Computed values

Within mBEEF, Hf5FeZn4 [P4/mmm] is found to have a DOS near EF (about ±0.2 eV) of 0.388 states/eV per atom, a spin polarisation near the Fermi level of 10.49 % and a largest on-site spin moment of 1.438 Bohr magnetons.
KTlInF7 [Amm2] was studied in HSE06+BSE, where its binding energy Eb of the lowest-energy direct exciton equals 0.994 eV, its E_opt (first bright exciton) equals 3.662 eV and its RI at 589 nm (incl. excitons) equals 1.639.
FeNiPt2 [#123] was studied in DFT-PBEsol, where its lattice constant a equals 3.810 Å, its c equals 3.633 Å, its density equals 15.89 g/cm3, its nearest-neighbor distance averaged over all atoms equals 2.632 Å, its shortest center-to-vertex distance in the Fe coordination polyhedron equals 2.632 Å and its longest Fe–neighbour distance in the first coordination sphere equals 2.694 Å. Experimentally, it has a = 3.871, c = 3.635 Å (ferronickelplatinum) and a density of 15.39 g/cm³ (ferronickelplatinum).
Within DFT (r2SCAN), NpCuAsO [P4/nmm] is found to have a magnetic moment of 0.78 μB/atom.
Al2Ni7 [#164] was studied in DFT-PBEsol, where its cell volume per atom equals 10.9 Å^3/atom.
In2Si5 [R-3m] was studied in DFT (LDA) (remark: doubtful), where its DOS near EF (about ±0.2 eV) equals 0.380 states/eV per atom.
OSbTe [#139] was studied in DFT (r2SCAN), where its cell volume per atom equals 22.1 Å^3/atom.
Within PBEsol+DMFT, HfMoTe6V [#156] is found to have a calculated energy gap of 0.00 eV.
A two-dimensional (2D) nanosheet of Bi2Ge2Te5 was studied in revTPSS, where its electron effective mass equals 0.10 m₀.
Hf2PtS2Se4 [#8] (+1% uniaxial strain along [001]) was studied in rev-vdW-DF2, where its electron effective mass equals 1.45 m₀.
Within r2SCAN+rVV10, Zr2SOH2Br2 [Pm] is found to have an onset of the high-absorption region (α ≥ 10/μm) of 3.001 eV, a power reflection coefficient at 589 nm of 21.65 %, a refractive index at a wavelength of 589 nm of 2.740, a 589 nm extinction coefficient of 0.000, a refractive index at a wavelength of 193 nm of 2.154 and a 193 nm extinction coefficient of 1.762.
Within rev-vdW-DF2, GeO4Sn2Zn [#6] is found to have a calculated energy gap of 0.37 eV.